First-principles data

O vacancy near the interface of a-HfO2 on ML WSe2, 6.3 Å into the amorphous HfO2 from interface 2, at a site bonded to 3 Hf by HSE06+D3(BJ) (remark: one site in one model; a metastable level; the glass itself may hold the carrier; this method missed its lab check) -> energy separation from the monolayer WSe2 VBM up to the (+1/0) transition level 1.34 eV, transition level below conduction band of monolayer WSe2 (+1/0) 0.41 eV, thermodynamic transition level ε(+1/0) relative to the valence band maximum of amorphous HfO2 3.65 eV, CTL (+1/0) depth below the a-HfO2 CBM 1.91 eV